| Compound | System | Method | Remark | net GPC (Ni, 100 °C) [atoms/nm²] | net GPC (Ni, 200 °C) [atoms/nm²] | net GPC (Ni, 300 °C) [atoms/nm²] | net GPC (Ni, 400 °C) [atoms/nm²] |
|---|---|---|---|---|---|---|---|
| thermal ALD of Ni on Ni(111) from Ni(CH2CHCH2)2, then NH3, then H2 | doses: 10 Pa for 2 s then 100 Pa for 10 s then 100 Pa for 10 s, with 5 s purges | a mean-field microkinetic model on RPBE//rev-vdW-DF2 (worse than guessing on published processes) | this model missed its lab check; the model has no sink for the precursor's carbon, so any that stays limits growth; no growth of Ni; that may be false, as this functional puts deposition too far uphill | 0.00 | 0.0061 | 0.019 | 0.045 |